Calculated properties

[r²SCAN] Cu4Cd2Ge2SeSTe6 (#8): formation energy referenced to the Cm phases of Cu2CdGeSeTe3 and Cu2CdGeSTe3 = 0.886 meV/atom